[HISS] β-trisilicon tetranitride, silicon interstitial, spin state with total moment 1 μB for defect charge -3 and 0 μB for defect charge -4, metastable form of the defect at charge -4 (remark: an unsure charge correction; such values missed their lab check): emission width at 0 K (hole capture at charge -4) = 0.57 eV